Calculated properties

* BaMg4Si3 [No. 123]: r2SCAN meta-GGA vibrational Helmholtz energy A_vib at 50 K 39 meV per atom, vibrational Helmholtz energy A_vib at 100 K 37 meV per atom, vibrational Helmholtz energy A_vib at 200 K 23 meV per atom, vibrational Helmholtz energy A_vib at 298 K -2 meV per atom, vibrational Helmholtz energy A_vib at 600 K -117 meV per atom, vibrational Helmholtz energy A_vib at 1000 K -330 meV per atom
* MgFeCr4O8 [No. 8], evaluated at temperature T = 600 K: r2SCAN+U median mean free path of heat-carrying phonons 70 nm, median group velocity of heat-carrying phonons 4.0 km s⁻¹, median relaxation time of heat-carrying phonons 14 ps
* Y3ONS2 [No. 12], evaluated at temperature T = 600 K: r2SCAN meta-GGA v_median of heat carriers along the axis of largest κ 2.2 km s⁻¹, median lifetime of phonons carrying heat along the best-conducting direction 6.2 ps
* silicon(IV) selenide [No. 122], evaluated at temperature T = 300 K: r2SCAN+rVV10 κ_lat (a axis) 6.3 W m-1 K-1, lattice thermal conductivity along the b axis 6.3 W m-1 K-1, lattice thermal conductivity along [001] 7.7 W m-1 K-1
* AgCu2F6 [No. 12], evaluated at temperature T = 300 K: r2SCAN meta-GGA lattice thermal conductivity along the a axis within a single 100 nm grain 2.1 W m-1 K-1, b-axis lattice thermal conductivity of a single 100 nm grain 2.5 W m-1 K-1, intragrain lattice thermal conductivity along c for a grain size of 100 nm 1.5 W m-1 K-1
* CaMg2S3 [No. 164], evaluated at temperature T = 600 K: r2SCAN meta-GGA median mean free path of heat-carrying phonons 6.0 nm, median group velocity of heat-carrying phonons 3.4 km s⁻¹, median relaxation time of heat-carrying phonons 1.9 ps
* KScO2 [No. 166]: r2SCAN meta-GGA total (electronic + ionic) dielectric constant 16
* HfZrGe2O8 [No. 119], evaluated at temperature T = 300 K: r2SCAN meta-GGA lattice thermal conductivity along the a axis within a single 100 nm grain 7.1 W m-1 K-1, b-axis lattice thermal conductivity of a single 100 nm grain 7.1 W m-1 K-1, intragrain lattice thermal conductivity along c for a grain size of 100 nm 7.8 W m-1 K-1
* CaSbF5 [No. 9]: r2SCAN meta-GGA (remark: signs depend on the cell's orientation) electro-optic tensor element r21 -0.37 pm/V, electro-optic tensor element r51 -0.36 pm/V, electro-optic tensor element r31 -0.05 pm/V, electro-optic tensor element r13 -0.04 pm/V
* 1T-hafnium(IV) telluride, evaluated at temperature T = 600 K: r2SCAN+rVV10 median mean free path of heat-carrying phonons 24 nm, median group velocity of heat-carrying phonons 1.6 km s⁻¹, median relaxation time of heat-carrying phonons 12 ps
* LiHoS2 [R-3m], electrons: HSE06 hybrid DFT Seebeck coefficient (1e+18 cm⁻³ doping, 300 K) -508 μV K⁻¹, Seebeck coefficient (1e+19 cm⁻³ doping, 300 K) -312 μV K⁻¹, Seebeck coefficient (1e+20 cm⁻³ doping, 300 K) -134 μV K⁻¹, Seebeck coefficient (1e+21 cm⁻³ doping, 300 K) -35 μV K⁻¹
* InCrVF6 [No. 149]: r2SCAN+U mean onsite force constant of the indium atoms 23 N/m, mean onsite force constant of the chromium atoms 444 N/m, mean onsite force constant of the vanadium atoms 248 N/m, mean onsite force constant of the fluorine atoms 119 N/m
* BaAlH5 [No. 33], evaluated at temperature T = 300 K: r2SCAN meta-GGA frequency at 50% cumulative lattice thermal conductivity for 100 nm grains 51 1/cm, frequency at 90% cumulative lattice thermal conductivity for 100 nm grains 205 1/cm
* triplite (manganese(II) phosphate fluoride): r2SCAN+U maximum phonon frequency 1129 1/cm, zone-center wavenumber νLO of the highest longitudinal mode 1126 1/cm, phonon band centre 410 1/cm, Debye temperature from the mean lattice vibrational frequency 786 K, largest phonon band gap 336 1/cm, ZPE 76.2 meV per atom
* lanthanum pyrosilicate [No. 1]: r2SCAN meta-GGA (remark: signs depend on the cell's orientation) piezoelectric constant d21 -1.1 pC/N, piezoelectric constant d22 0.4 pC/N, piezoelectric constant d23 2.5 pC/N, piezoelectric constant d24 0.5 pC/N, piezoelectric constant d25 3.1 pC/N, piezoelectric constant d26 4.2 pC/N
* CuC3N3H4Br [P-1], electrons: r2SCAN with spin–orbit coupling Seebeck coefficient (1e+18 cm⁻³ doping, 600 K) -772 μV K⁻¹, Seebeck coefficient (1e+19 cm⁻³ doping, 600 K) -574 μV K⁻¹, Seebeck coefficient (1e+20 cm⁻³ doping, 600 K) -376 μV K⁻¹, Seebeck coefficient (1e+21 cm⁻³ doping, 600 K) -176 μV K⁻¹
* AgCrTeO6 [No. 9]: r2SCAN and HSE06 peak electromechanical coupling k² of the shear thickness mode 2.1 %, maximum e31,f of a clamped film 0.54 C/m2, highest piezoelectric harvester figure of merit 2.0 GPa
* Te2SeO7 [Pmn21], electrons: HSE06 with spin–orbit coupling Seebeck coefficient (1e+18 cm⁻³ doping, 300 K) -649 μV K⁻¹, Seebeck coefficient (1e+19 cm⁻³ doping, 300 K) -451 μV K⁻¹, Seebeck coefficient (1e+20 cm⁻³ doping, 300 K) -260 μV K⁻¹, Seebeck coefficient (1e+21 cm⁻³ doping, 300 K) -97 μV K⁻¹
* In2TeSe2 [No. 109]: HSE06 hybrid DFT high-frequency dielectric constant ε∞ 5.76, real part of the refractive index 2.40, refractive index anisotropy (Δn) 0.069, reflectance in the transparent region below the gap 0.170, αel 24.8 Å³ per formula unit
* dichromium boride [No. 140], chromium 2p core state, reference: chromium, in space group 229: r2SCAN meta-GGA core-electron binding energy (CEBE) measured from the Fermi level 574.11 eV, core-level ΔEb -0.15 eV, initial-state CLS -0.11 eV, BE shift due to core-hole screening -0.04 eV
* CsCu3O2 [No. 164], holes in the valence band: r2SCAN with spin–orbit coupling maximum power factor divided by relaxation time at room temperature 16 ×10¹⁰ W/(m K² s), maximum power factor divided by relaxation time at 600 K 37 ×10¹⁰ W/(m K² s), maximum power factor divided by relaxation time at 900 K 56 ×10¹⁰ W/(m K² s)
* ZnBeSe2 [No. 8], evaluated at temperature T = 600 K: r2SCAN meta-GGA lattice thermal conductivity 7.3 W m-1 K-1, monoisotopic lattice thermal conductivity 7.5 W m-1 K-1, phonon thermal conductivity for a grain size of 100 nm 4.3 W m-1 K-1, lattice thermal diffusivity (D_lat) 3.6 mm²/s, CV 2.02 MJ/(m³ K), mode-heat-capacity-weighted average anharmonic linewidth as a percentage of frequency 1.7
* Y6RhO12 [No. 148]: r2SCAN meta-GGA mean onsite force constant of the yttrium atoms 225 N/m, mean onsite force constant of the rhodium atoms 542 N/m, mean onsite force constant of the oxygen atoms 173 N/m
* ZrP2S6 [No. 84], evaluated at temperature T = 300 K: r2SCAN meta-GGA frequency at 50% cumulative lattice thermal conductivity for 100 nm grains 44 1/cm, frequency at 90% cumulative lattice thermal conductivity for 100 nm grains 165 1/cm
* ScTiSbO6 [No. 163], n-type conduction: HSE06 with spin–orbit coupling Seebeck coefficient (1e+18 cm⁻³ doping, 900 K) -818 μV K⁻¹, Seebeck coefficient (1e+19 cm⁻³ doping, 900 K) -619 μV K⁻¹, Seebeck coefficient (1e+20 cm⁻³ doping, 900 K) -421 μV K⁻¹, Seebeck coefficient (1e+21 cm⁻³ doping, 900 K) -225 μV K⁻¹
* Sr5Ag2O8 [No. 139], evaluated at temperature T = 300 K: r2SCAN meta-GGA lattice thermal conductivity along the a axis within a single 100 nm grain 3.1 W m-1 K-1, b-axis lattice thermal conductivity of a single 100 nm grain 3.1 W m-1 K-1, intragrain lattice thermal conductivity along c for a grain size of 100 nm 3.7 W m-1 K-1
* orthorhombic CaZrO3 [Pnma], O 1s core level: HSE06 hybrid DFT binding energy with respect to the top of the valence band 525.95 eV
* manganese dihydrogen pyrophosphate [No. 15]: r2SCAN+U Mn-projected mean phonon frequency 183 1/cm, H-projected mean phonon frequency 1598 1/cm, P-projected mean phonon frequency 638 1/cm, O-projected mean phonon frequency 515 1/cm
* fergusonite thulium orthoniobate, n-type conduction: r2SCAN with spin–orbit coupling Seebeck coefficient (1e+18 cm⁻³ doping, 600 K) -775 μV K⁻¹, Seebeck coefficient (1e+19 cm⁻³ doping, 600 K) -577 μV K⁻¹, Seebeck coefficient (1e+20 cm⁻³ doping, 600 K) -380 μV K⁻¹, Seebeck coefficient (1e+21 cm⁻³ doping, 600 K) -195 μV K⁻¹
* stannite-type copper cadmium tin sulphide: HSE06 with spin–orbit coupling electrical conductivity per relaxation time σ/τ of the undoped material at 600 K 0.00013 ×10¹⁸ per Ω m s, electrical conductivity per relaxation time σ/τ of the undoped material at 900 K 0.0081 ×10¹⁸ per Ω m s
* Na4Al3Si3O12Cl [No. 218], evaluated at temperature T = 300 K: r2SCAN meta-GGA frequency at 50% cumulative lattice thermal conductivity for 100 nm grains 62 1/cm, frequency at 90% cumulative lattice thermal conductivity for 100 nm grains 299 1/cm
* Sn3GeTe4 [No. 160]: r2SCAN+rVV10 E above hull 19 meV per atom, E_coh per atom 3.27 eV per atom, ρ 6.25 g cm⁻³, formation energy with SOC -0.199 eV per atom